{"formula": "ScAl(BO3)2", "sg": "R-3", "xc": "r²SCAN", "B/G": 1.78, "longitudinal wave speed c_L [km/s]": 9.96, "v_t [km/s]": 5.64, "average elastic wave velocity v_m [km/s]": 6.27, "Debye temperature θ_D [K]": 900, "theoretical minimum κ_L [W m-1 K-1]": 2.7}